PET-OMAD-S (machine-learned potential) run on Cs2Li2ZrSe4 (C222) finished: cell volume per atom = 30.8 Å³ per atom
mBEEF run on CuP (Cmcm), on the lattice of RuP (remark: doubtful) finished: ⟨v_F⟩ = 6.953 10⁵ m/s
BEEF-vdW run on ScAs3Se2Te4 (R3m) finished: computed lowest direct band-gap energy E_dir = 0.446 eV
MS-B86bl run on MnCoIrSn (Pmmm) (remark: doubtful: it relaxed to a cell whose proportions differ from the given one's by over 8%) finished: formation energy = -0.20 eV/atom